Computed values

When a Ga atom (bonded to 4 O; 2.50 Å from the defect) at interstitial H (charge +1; as a hydroxyl; nearest metals Ga at 2.5 Å, Ga at 2.5 Å, Ga at 2.7 Å, Ga at 2.9 Å and Ga at 3.1 Å) in Ga$_{2}$O$_{3}$ with an amorphous structure is calculated with DFT (r2SCAN) (remark: not checked against measurements; a learned potential made the glass; without the cell's charged background, about 0.2 eV higher per unit of positive charge; with the core hole its sign may differ), the initial-state Ga 1s binding-energy shift (relative to its element's mean in the defect-free film) is 0.61 eV and the initial-state Ga 1s binding-energy shift (relative to the same atom without the defect) is 0.43 eV. When a Ga atom (bonded to 4 O; 3.53 Å from the defect) at an O vacancy (charge 0; the missing O was bonded to 2 Ga and 1 Zn; nearest metals Ga at 1.5 Å, Ga at 1.6 Å, Zn at 1.9 Å, Ga at 3.5 Å and Zn at 3.5 Å) in a-In–Ga–Zn–O with cation ratio In:Ga:Zn = 1:3:2 is calculated with DFT (r2SCAN) (remark: not checked against measurements; a learned potential made the glass; with the core hole its sign may differ), the initial-state Ga 1s binding-energy shift (relative to its element's mean in the defect-free film) is 0.03 eV and the initial-state Ga 1s binding-energy shift (relative to the same atom without the defect) is 0.03 eV.